{"compound": "MoZrTi₂Se₈", "space_group": "C2/m", "method": "r²SCAN+rVV10", "net moment [μB/atom]": 0.17}
{"compound": "GaZn₂Sc₃(112̄0)", "space_group": "P3̄m1", "system": "9.3-Å-thick slab", "method": "DFT (PBEsol)", "surface energy [J/m2]": 1.47}
{"compound": "Sn₂InZr", "space_group": "P4/mmm", "method": "mBEEF", "remark": "doubtful: it includes the strain energy of another functional's geometry", "energy of formation [eV/atom]": -0.29}
{"compound": "InMg₂SrGe(100)", "space_group": "I4mm", "system": "9.1-Å-thick slab", "method": "MVS", "remark": "doubtful", "density of states within about 0.2 eV of the Fermi level [states/eV per atom]": 0.292}
{"compound": "Ga₂BN₃(100)", "space_group": "Imm2", "system": "5.9-Å-thick slab", "method": "r2SCAN meta-GGA", "surface energy [J/m2]": 1.55}
{"compound": "SnCs₂Cl₂At₂", "space_group": "I4/mmm", "system": "F atom occupying a Cl lattice site, substitution level 1/10", "method": "r²SCAN-L", "remark": "doubtful: it includes the strain energy of another functional's geometry", "substitution energy [eV]": -1.33}
{"compound": "NiPd₂", "space_group": "C2/m", "method": "MS1", "net moment [μB/atom]": 0.51}
{"compound": "CoPtCu2", "space_group": "P4mm", "method": "PBEsol+DMFT", "largest lasting moment of a d shell in the paramagnet [μB]": 1.366, "largest instantaneous moment of a d shell [μB]": 1.772, "mass enhancement of the quasiparticles": 3.845}
{"compound": "AlCoVTi", "space_group": "F4̄3m", "method": "r²SCAN+rVV10", "remark": "doubtful", "mean electron mass [m_e]": 2.23}
{"compound": "Al₃Ru₂", "space_group": "I4/mmm", "system": "Li atom occupying an Al lattice site (next to 6 Al and 8 Ru), substitution level 1/15", "method": "AM05", "density of states within about 0.4 eV of the Fermi level [states/eV per atom]": 0.483}
{"compound": "ordered Pt₃Ge₁.₅Si₀.₅", "space_group": "C2/m", "system": "Au atom occupying a Pt lattice site (next to 3 Ge, 5 Pt and 2 Si), substitution level 1/18", "method": "HSE06 hybrid DFT", "density of states within about 0.4 eV of the Fermi level [states/eV per atom]": 0.275}
{"compound": "cubic FeBaO₃", "system": "Zr atom occupying a Ba lattice site, substitution level 1/8", "method": "HSE06 hybrid DFT", "density of states within about 0.4 eV of the Fermi level [states/eV per atom]": 0.090, "net spin moment of the cell [μB]": 34, "largest spin moment on one atom [μB]": 3.754}
{"compound": "BaSnNb2O8", "space_group": "C2/m", "method": "r²SCAN+rVV10", "hole mass (harmonic mean over directions) [m_e]": 1.738}
{"compound": "Bi₂Ba₂O₂Te₃(010)", "space_group": "C2/m", "system": "8.7-Å-thick slab", "method": "HSE06 hybrid DFT", "electron affinity [eV]": 2.91}
{"compound": "chalcopyrite BeGeN₂(110)", "system": "7.4-Å-thick slab", "method": "DFT (PBEsol)", "ionization energy [eV]": 5.92}
{"compound": "Zn₂CdS₃", "space_group": "R3m", "system": "Ga atom occupying a Zn lattice site (site 1 of 2), substitution level 1/8", "method": "DFT (PBEsol)", "remark": "doubtful", "net spin moment of the cell [μB]": 0.176, "largest spin moment on one atom [μB]": 0.036}
{"compound": "InAuLu", "space_group": "P31m", "system": "Cd atom occupying an Au lattice site (next to 3 In and 6 Lu), substitution level 1/9", "method": "HISS", "density of states within about 0.4 eV of the Fermi level [states/eV per atom]": 0.204}
{"compound": "GeBi₂Te₄", "space_group": "R3̄m", "system": "Ta atom occupying a Ge lattice site, substitution level 1/4", "method": "r2SCAN meta-GGA", "net spin moment of the cell [μB]": 3, "largest spin moment on one atom [μB]": 1.739}
{"compound": "A15 InNb₃", "system": "Mn atom occupying a Nb lattice site, substitution level 1/24", "method": "DFT (PBEsol)", "density of states within about 0.4 eV of the Fermi level [states/eV per atom]": 1.210, "spin polarisation near the Fermi level [%]": -5.88, "net spin moment of the cell [μB]": 3.279, "largest spin moment on one atom [μB]": 2.971}
{"compound": "Sn₂La₂O₇", "space_group": "Fd3̄m", "system": "Cu atom occupying a Sn lattice site, substitution level 1/8", "experimental value": "undoped Sn2La2O7 (pyrochlore, Fd-3m): band gap = 4.3 eV", "method": "DFT (PBEsol)", "calculated widest gap near the Fermi level [eV]": 1.878, "calculated gap between filled and empty levels [eV]": 0.120}
{"compound": "A15 AuTa₃", "system": "Nb atom occupying an Au lattice site, 25% Nb-doped", "method": "r2SCAN meta-GGA", "lattice constant a [Å]": 5.228, "mean distance from the doped site to its 12 nearest neighbours [Å]": 2.876, "change in volume per atom [%]": 1.112}
{"compound": "Cu2SiS3", "space_group": "Imm2", "method": "PET-OMat-S+D3(BJ) (machine-learned potential)", "volume [Å³/atom]": 17.1}
{"compound": "Cu₄Sr₃BaO₆", "space_group": "P1", "method": "r2SCAN meta-GGA", "energy of mixing from Ba2Cu2O3 and Sr2Cu2O3 in the C2/m structure [meV/atom]": 5.034}
{"compound": "Y3AsS2", "space_group": "P-3m1", "system": "(11-20) surface, 7.9 Å film", "method": "HSE06 hybrid DFT", "remark": "doubtful: it includes the strain energy of another functional's geometry", "surface energy [J/m2]": 1.20}